DFT results

Sr2TaNbN2O4 in P4bm by HSE12s (remark: doubtful: it includes the strain energy of another functional's geometry) → configurational energy (I4 ordering taken as zero) -0.147 meV/atom